Calculated properties

BEEF-vdW gives a Cu-for-Mg substitution in MgAuAg$_3$ (C2/c) (1 in 6) (remark: doubtful: it includes the strain energy of another functional's geometry) a substitutional energy of 1.14 eV.